{"formula": "monoclinic hafnium oxide", "sg": "P2_1/c", "case": "substitutional calcium on the hafnium site paired with substitutional tungsten on the hafnium site, charge -2, spin 1, about C1 symmetry, nucleus: Hf with 7 O at 1.97 to 2.30 Å, 3.39 Å from the atom with the most spin", "xc": "HSE06", "remark": "hardly checked against measurements for such a metal; the isotropic part lacks core polarization", "hafnium-177 hyperfine interaction tensor eigenvalue closest to zero [MHz]": 3.38, "principal component of A(¹⁷⁷Hf) with the second-largest magnitude [MHz]": 3.92, "largest-magnitude principal value of the ¹⁷⁷Hf hyperfine tensor [MHz]": 5.05}